First-principles data

| Formula | Symmetry | Theory | Remark | Thermoelectric power of the undoped crystal parallel to the a axis at 300 K [μV/K] | Thermoelectric power of the undoped crystal parallel to the a axis at 600 K [μV/K] | Thermoelectric power of the undoped crystal parallel to the a axis at 900 K [μV/K] | Intrinsic Seebeck coefficient along the c axis at 300 K [μV/K] | Intrinsic Seebeck coefficient along the c axis at 600 K [μV/K] | Intrinsic Seebeck coefficient along the c axis at 900 K [μV/K] |
|---|---|---|---|---|---|---|---|---|---|
| Ag$_{2}$ZnGeTe$_{4}$ | I$\bar{4}$, #82 | r2SCAN with spin–orbit coupling | The undoped crystal's own electrons and holes change the coefficient by 10 μV/K or more up to 10¹⁹ per cm³ at 600 K and up to 10¹⁹ at 900 K, and the second set's often at heavier doping and lower temperature too. Those values, of which some even have their sign reversed, hang on the gap, and on giving electrons and holes the same relaxation time. r2SCAN usually makes a gap too narrow. HSE06 gives these bands a gap of 0.72 eV | -301 | -118 | -61 | -128 | -46 | 18 |